First-principles data

With GGA-PBEsol, we obtain for the band of the twist of CH2 bonded to C and N (the higher in wavenumber of 2 such; 2 modes per cell) at the reacting site after the step O-H* + Hf(NEtMe)4 → O-Hf(NEtMe)3* + HNEtMe on Si(100)-(2×1), with one OH and one H on each dimer, and every OH on the same side of the row (1.2 nm² cell) (remark: not checked against measurements; the product may have lower forms) an integrated IR absorption intensity per cell, polarised along the surface normal of 5.8 km/mol.
Calculations on the band of the O-H stretch of OH bonded to Hf (3 modes per cell) at the reacting site before the step O-H* + HfI4 → O-HfI3* + HI on hydroxyl-terminated monoclinic HfO₂(1̄11) with 2.3 terminal and 2.3 bridged OH per nm² (simulation cell of 1.3 nm²) with rev-vdW-DF2 (remark: not checked against measurements) yield an integrated IR absorption intensity per cell, polarised along the surface normal of 35 km/mol.